First-principles data

[r²SCAN with HSE06 band edges] rhombohedral AlB6O18Sr6Y (R-3, #148), B vacancy (V_B): unpaired electrons (charge +2) = 1, unpaired electrons (charge +1) = 0.00, unpaired electrons (charge 0) = 1, unpaired electrons (charge -1) = 0.00, unpaired electrons (charge -2) = 1, unpaired electrons (charge -3) = 0.00
[r2SCAN] trigonal Ba3HfO9Sn2 (P-3m1, #164), (01-12) face, outermost layer a half-occupied layer of O, subsurface BaSnO, 2 O and BaHfO: filled surface states above valence top = 0.50 eV, tensile surface stress averaged over directions = 0.6 N/m
[r²SCAN with HSE06 band edges] Ta2Ni3S8 (Pbam), S vacancy, site 4h at 0.08 0.36 0.5, in the growth that favours it most (remark: further charges may be stable): formation energy with Fermi level at valence band top (charge +1) = 0.77 eV, formation energy with Fermi level at valence band top (charge 0) = 1.40 eV, formation energy with Fermi level at valence band top (charge -1) = 2.67 eV, formation energy with Fermi level at valence band top (charge -2) = 4.12 eV
[PBE0] zircon (O4SiZr), Y–H defect pair (Y_Zr–H_i): binding energy (positive if they attract) (Y_Zr(-1) + H_i(+1) → Y_Zr–H_i(0)) = 0.46 eV, binding energy (positive if they attract) (Y_Zr(-1) + H_i(-1) → Y_Zr–H_i(-2)) = -0.23 eV
[r²SCAN with HSE06 band edges] tetragonal BeCd3S4 (I-42m, #121), Cd vacancy (V_Cd), 2a site at (0, 0, 0): emission width at 300 K (electron capture at charge -1) = 0.42 eV
[r2SCAN] monoclinic CuLi2O2 (C2/m, #12), (20-1) face, outermost layer Li, subsurface O: moment within spheres of topmost atoms (Cu) = 0.64 μB
[r²SCAN+rVV10] monoclinic BaCaNi (P21/m, #11): exfoliation energy = 41.6 meV/Å², exfoliation energy = 175 meV/atom, layer states at Fermi level = 0.67 per eV per atom, layer work function = 2.46 eV, layer net moment = 0.08 μB per formula unit
[HSE06] trigonal MgS5Zn4 (P3m1, #156), (10-10) face, outermost layer Zn5S5, subsurface Mg2Zn3S5, from the bulk band edges: electron affinity = 3.5 eV